DFT results

Task: estimate the HSE result for orthorhombic AlSnO(BO$_3$) (space group Pnma).
Answer: n-type Fermi surface complexity factor N$_v$*K* from HSE06 6.4, minimum eigenvalue of the electron effective mass tensor at the HSE06 level 0.81 m0, HSE06 conduction-band effective mass in the heavy-mass direction 2.76 m0, smallest HSE06 direct gap between the first and second conduction bands near the band edge 0.00 eV, assured HSE06 conduction-band complexity factor 4.7 and assured conduction-band density of states effective mass at the HSE06 level 3.99 m0

Task: estimate the HSE result for tetragonal Ba$_2$AuScO$_4$ (space group P4/mmm).
Answer: n-type Fermi surface complexity factor N$_v$*K* from HSE06 3.1, minimum eigenvalue of the electron effective mass tensor at the HSE06 level 0.70 m0, HSE06 conduction-band effective mass in the heavy-mass direction 4.99 m0, smallest HSE06 direct gap between the first and second conduction bands near the band edge 2.19 eV, assured HSE06 conduction-band complexity factor 3.1 and assured conduction-band density of states effective mass at the HSE06 level 2.08 m0

Q: What does HSE give for cubic ordered Mg$_{0.25}$Cd$_{0.75}$O (space group P$\bar{4}$3m)?
A: The n-type Fermi surface complexity factor N$_v$*K* from HSE06 is 1, the minimum eigenvalue of the electron effective mass tensor at the HSE06 level is 0.25 m0, the HSE06 conduction-band effective mass in the heavy-mass direction is 0.25 m0, the assured HSE06 conduction-band complexity factor is 1, the assured conduction-band density of states effective mass at the HSE06 level is 0.24 m0 and the smallest HSE06 direct gap between the first and second conduction bands near the band edge (up to 5 eV) is 4.80 eV.

Task: estimate the HSE result for orthorhombic CaGaO(BO$_3$) (space group Ccc2).
Answer: n-type Fermi surface complexity factor N$_v$*K* from HSE06 1, minimum eigenvalue of the electron effective mass tensor at the HSE06 level 0.47 m0, HSE06 conduction-band effective mass in the heavy-mass direction 0.55 m0, smallest HSE06 direct gap between the first and second conduction bands near the band edge 1.99 eV, assured HSE06 conduction-band complexity factor 1 and assured conduction-band density of states effective mass at the HSE06 level 0.51 m0

Q: What does HSE give for Ti3SnO8 (space group Immm)?
A: The n-type Fermi surface complexity factor N$_v$*K* from HSE06 is 1.6, the minimum eigenvalue of the electron effective mass tensor at the HSE06 level is 0.65 m0, the HSE06 conduction-band effective mass in the heavy-mass direction is 5.76 m0, the smallest HSE06 direct gap between the first and second conduction bands near the band edge is 0.19 eV, the assured HSE06 conduction-band complexity factor is 1.5 and the assured conduction-band density of states effective mass at the HSE06 level is 1.26 m0.

Task: estimate the HSE result for orthorhombic Mg$_2$ZnO$_3$ (space group Immm).
Answer: n-type Fermi surface complexity factor N$_v$*K* from HSE06 1, minimum eigenvalue of the electron effective mass tensor at the HSE06 level 0.33 m0, HSE06 conduction-band effective mass in the heavy-mass direction 0.33 m0, assured HSE06 conduction-band complexity factor 1 and assured conduction-band density of states effective mass at the HSE06 level 0.32 m0

Task: estimate the HSE result for Ba3P6O6N8 (space group P-3).
Answer: n-type Fermi surface complexity factor N$_v$*K* from HSE06 2.4, minimum eigenvalue of the electron effective mass tensor at the HSE06 level 1.20 m0, HSE06 conduction-band effective mass in the heavy-mass direction 1.38 m0, smallest HSE06 direct gap between the first and second conduction bands near the band edge 0.23 eV, assured HSE06 conduction-band complexity factor 1.8 and assured conduction-band density of states effective mass at the HSE06 level 1.80 m0

Q: What does HSE give for monoclinic Ga$_3$SiCN$_3$ (space group Pm)?
A: The n-type Fermi surface complexity factor N$_v$*K* from HSE06 is 1, the minimum eigenvalue of the electron effective mass tensor at the HSE06 level is 0.25 m0, the HSE06 conduction-band effective mass in the heavy-mass direction is 0.30 m0, the smallest HSE06 direct gap between the first and second conduction bands near the band edge is 1.6 eV, the assured HSE06 conduction-band complexity factor is 1 and the assured conduction-band density of states effective mass at the HSE06 level is 0.27 m0.